Computed values

* MgLu₂TiO₆ in R3̄, rhombohedral: PBEsol hole conductivity effective mass (directional harmonic mean) 0.966 m_0, G_VRH 76.30 GPa, VRH-averaged elastic modulus E 189.8 GPa, C11 283.7 GPa, C12 118.1 GPa
* Mg2Au9 in C2/m: EAM (force field) G_VRH 23.04 GPa, VRH-averaged elastic modulus E 65.32 GPa, ν_H 0.417, longitudinal wave velocity of the polycrystalline aggregate 3.216 km/s, transverse wave speed c_T in a polycrystalline solid 1.210 km/s, θ_D from elastic constants 157.6 K
* FeSb₂(0 1 0) slab in Pnnm, orthorhombic, film 12.9 angstroms in thickness: r2SCAN+rVV10 (remark: doubtful) workfunction 4.9 eV
* UWB₄ in Cmmm, orthorhombic, neutral boron vacancy defect (VB) (site 1 of 3), 24 atoms/cell: OFR2 (remark: doubtful) total spin moment m_s of the cell 4.084 μB
* CaTiGe₂O₇ in C2, monoclinic, fluorine-on-oxygen substitution (FO) (site 2 of 4), 1 in every 21 substituted: r2SCAN calculated widest band gap in the vicinity of the Fermi level 3.425 eV, calculated occupied-unoccupied gap 0.000 eV
* IrCuO4 in I41md, neutral O vacancy (next to 1 Cu and 2 Ir), 24-atom cell: v2-sregTM average DOS within approximately ±0.4 eV of the Fermi level 0.622 states/eV per atom
* Sr2Pt4PdGa3 in P-4m2, neutral Pt vacancy (site 1 of 3), 30-atom cell: HSEsol average DOS within approximately ±0.4 eV of the Fermi level 0.369 states/eV per atom
* RhSn₄(0 0 1) slab in I4₁/acd, tetragonal, film 5.8 angstroms in thickness: PET-MAD-S 1.6 (machine-learned potential) surface energy per unit area 0.5 J/m^2
* Si₄CGe₃(1 0 0) slab in I4̄2m, tetragonal, film 13.1 angstroms in thickness: SG4 (remark: doubtful: the gap is so narrow that the bands may be crossed or inverted) calculated electronic band gap 0.0 eV
* InAlGaP₂As in C2, monoclinic: r2SCAN (remark: doubtful) average electron effective mass 0.22 m_0
* La₂PtSe in P6₃/mmc, hexagonal: PET-OMAD-S (machine-learned potential) enthalpy of formation -1.5 eV/atom
* KH8N3 in C2221, P substituting for N (3-fold site), 8.33% P: r2SCAN calculated widest band gap in the vicinity of the Fermi level 2.697 eV, calculated occupied-unoccupied gap 2.697 eV
* SrCaAuZn in Amm2, (010) surface, 8.6 Å film: PBEsol calculated electronic band gap 0.0 eV
* AgCr₄MnSe₈ in I4̄m2, tetragonal, sulfur-on-selenium substitution (SSe) (next to 3 Cr and 1 Mn), 1 in every 16 substituted: PET-OMat-S (machine-learned potential) ΔE_sub -0.2 eV
* Sc₃P₂(0 1 0) slab in Pnma, orthorhombic, film 5.6 angstroms in thickness: PBEsol average DOS within approximately ±0.2 eV of the Fermi level 1.193 states/eV per atom
* Co3PdNi in R3m: MS-B86bl magnetization M 1.3 Bohr magnetons per atom